Si-terminated TaSi2(10-12) slab with adsorbed cyclo[CCCHCHCH] by RPBE//rev-vdW-DF2 (remark: the same calculation in rev-vdW-DF2 missed its lab check; the surface itself rearranges) → formation energy relative to CH4(g) and H2(g) 6.96 eV
AlN (wurtzite), Sr content 8.33% and Si content 8.33% of cation sites, relaxed lattice parameters and positions (zero stress), one Al40Sr4Si4N48 SQS, no configurational averaging by r²SCAN+rVV10 → mean Z* of N normal to the c axis -2.59 e, average Born effective charge of N along the c axis -2.73 e
low quartz (silica), C_{O} center, charge 0, spin 1, about C1 symmetry, nucleus: O with 2 Si at 1.61 to 1.62 Å, 2.78 Å from the atom with the most spin by DD-PBE0 on HSE06 geometries → ¹⁷O isotropic hyperfine coupling constant -8.32 MHz, electron–nuclear dipolar coupling constant T for ¹⁷O (A∥ = A_iso + 2T) -2.53 MHz, nuclear quadrupole coupling constant of ¹⁷O -5.29 MHz, spin density integrated over the atom's Voronoi cell 0.033 electrons
SF2⁺ → SF⁺ + F (gas phase) by ωB97M-V//ωB97X-D3(BJ) (remark: not checked against measurements) → energy of dissociation at 0 K 4.05 eV
(0001) surface of wurtzite CoO bearing 5.7 bridging OH groups per square nanometre, representing cobalt native oxide, full inhibitor layer of aniline (bound by aniline + OH* → C6H6N* + H2O), supercell area 1.40 nm², surface density 3.6 molecules per nm² by HSE06-D3(BJ)//r²SCAN+rVV10 (remark: r2SCAN+rVV10 missed its lab check on layers' densities and losses; the layer with a gap isn't in its best packing) → ΔE for re-adding the most weakly bound molecule to the layer -0.17 eV
gaseous SiF3(OAc)⁻, doublet, anion of: (acetato)trifluorosilane by ωB97X-D3(BJ) → smallest angle between Si–F and Si–O bonds at the same Si atom 92 deg, ∠(F–Si–O)_max 167 deg, angle subtended at Si by two O atoms 75 deg
bare Pt(111) versus amorphous SiO2 with 4.1 OH per nm², initial uptake of dichlorobis(cyclopentadienyl)hafnium with no inhibitor, precursor at 10 Pa by transition-state theory on rev-vdW-DF2//r²SCAN+rVV10 (no better than guessing on published processes) (remark: this method missed its lab check on sticking probabilities; first steps on ideal surfaces, not a film's selectivity; one patch of a glass that a learned potential made; the reference surface relaxed to a lower form; the slab has a lower form; this approach missed its lab check on selectivity; uptake on Pt(111) may be too high; uptake on SiO2 may be too low) → base-10 logarithm of the uptake rate on Pt(111) relative to SiO2 at 150 °C 3.9, base-10 logarithm of the uptake rate on Pt(111) relative to SiO2 at 250 °C 4.5, base-10 logarithm of the uptake rate on Pt(111) relative to SiO2 at 350 °C 4.9
a-HfO2 with an OH site density of 6.7 sites/nm², reaction O-H* + HfCp(NMe2)3 → O-Hf(C5H5)(NMe2)2* + HNMe2 (HfCp(NMe2)3 = (cyclopentadienyl)tris(dimethylamido)hafnium) at a full inhibitor layer of methanethiol (bound by MeSH + OH* → CH3S* + H2O; 3.3 per nm²), at a gas pressure of 10 Pa, in a 1.19 nm² simulation cell by transition-state theory on rev-vdW-DF2//r²SCAN+rVV10 (remark: not checked against measurements; a spectator ligand has slipped on or left its metal; one patch of a glass that a learned potential made; the top may be a constrained point on the way into the layer; with estimated vibrations) → log10(r_net / s⁻¹) per site at 150 °C, competing reactions neglected -18.5, log10(r_net / s⁻¹) per site at 250 °C, competing reactions neglected -16.3, log10(r_net / s⁻¹) per site at 350 °C, competing reactions neglected -14.9